formula, symmetry, system, functional, largest moment of an atom by r2SCAN+U+V [μB]
CaCuF4, I4/mcm, element: Cu, r2SCAN+U+V (U and V by linear response), 0.80
In2CrS4, No. 74, element: Cr, r2SCAN+U+V (U and V by linear response), 3.54